| compound | case | method | remark | result |
|---|---|---|---|---|
| amorphous HfO2 with 6.7 OH per nm² | reaction O-H* + HfCpCl3 → O-HfCl3* + CpH (HfCpCl3 = trichloro(cyclopentadienyl)hafnium) at a full inhibitor layer of butanethiol (bound by BuSH + OH* → C4H9S* + H2O; 3.3 per nm²), 1.19 nm² cell, gas at 10 Pa | transition-state theory on HSE06-D3(BJ)//r2SCAN+rVV10 | not checked against measurements; a surface atom is drawn up, over an unknown barrier; an unconfirmed saddle; one patch of a glass that a learned potential made; the separated products may be too high; with estimated vibrations | log10 of the net rate per site in s⁻¹, ignoring competing reactions (150 °C) -14.1; log10 of the net rate per site in s⁻¹, ignoring competing reactions (250 °C) -9.3; log10 of the net rate per site in s⁻¹, ignoring competing reactions (350 °C) -7.9 |
| clean (110) facet of W | dimethylbis(methylcyclopentadienyl)hafnium adsorbed on a full inhibitor layer of acetylacetone (enol) (bound by Hacac → C5H7O2* + ½ H2; 2.7 per nm²), less one molecule per cell,, in-plane cell area 1.48 nm² | r2SCAN+rVV10 | - | shortest distance from the molecule's C to the surface's W 2.26 Å; height of the precursor's Hf above the undisturbed layer's top heavy atom 1.1 Å; net Bader charge of the adsorbed molecule -1.06 e |